{"formula": "Ca2BiO2(PO4)", "sg": "Cmc21", "xc": "r2SCAN", "ion-clamped dielectric constant (r²SCAN)": 3.38}
{"formula": "Be2Si2SbP3", "sg": "C2", "xc": "r2SCAN", "ion-clamped dielectric constant (r²SCAN)": 9.93}
{"formula": "LaCuW2O8", "sg": "P-1", "xc": "r2SCAN", "ion-clamped dielectric constant (r²SCAN)": 4.68}
{"formula": "AgCuHgSiS4", "sg": "I-4", "xc": "r2SCAN", "ion-clamped dielectric constant (r²SCAN)": 8.02}